Calculated properties

vdW-DF2 gives a slab model of the (110) surface of Hf5RuRh4 (thickness ≈ 9 Å, Cu substituted for the outermost Rh) a work function of 3.6 eV.
r²SCAN+rVV10 predicts that the (10-10) surface of MgSc2N in P63/mmc (11.1 Å film) has a work function of 3.2 eV.
DFT (r2SCAN) gives the neutral Ga vacancy in MgZrGa2 in P4/mmm, no. 123 (32-atom supercell) a mean outward shift of the defect site's first shell of neighbours of -0.025 Å and a largest shift of a host atom of 0.126 Å.
DFT (r2SCAN) gives Zn substituting for Pd (site 4 of 4) in RhPt4Pd7 in P-3m1, no. 164 (14.3% Zn doping) a lattice constant a of 2.762 Å, a lattice constant c of 26.87 Å, a mean distance from the doped site to its 12 nearest neighbours of 2.682 Å and a change in volume per atom of -0.855 %.
r²SCAN+SOC predicts that Bi substituting for Te in Ag3VTe4 in P-43m, no. 215 (25% Bi doping) has a calculated widest gap near the Fermi level of 0.320 eV and a calculated gap between filled and empty levels of 0.000 eV.
hybrid DFT (HSE06) gives a (11-20) slab of KBiTe2 in R-3m, no. 166 (6.8 Å thick film) a surface energy of 0.4 J/m2.
HISS+SOC gives a (010) slab of BaPbHgO2Br2 in Cm, no. 8 (4.1 Å thick film) (remark: doubtful: it includes the strain energy of another functional's geometry) a surface energy of 0.2 J/m2.
PET-MAD-S 1.6 (machine-learned potential) predicts that Cd substituting for Mg in SrMgAu5 in I-4m2, no. 119 (1 of 4 replaced) has a substitution energy of 0.7 eV.
hybrid DFT (HSE06) predicts that a (100) slab of ScGe2 in Cmcm, no. 63 (5.8 Å thick film) has a work function of 4.0 eV.
HSEsol gives KClF2 in R-3m, no. 166 (remark: doubtful) a hole mass (harmonic mean over directions) of 3.525 m_e.
DFT (r2SCAN) gives the (110) surface of ScSbSe in P4/nmm (10.7 Å film) (remark: doubtful) a work function of 3.7 eV.
DFT (LDA) predicts that CdBiO3 in R3, no. 146 has a formation energy of -1.1 eV/atom.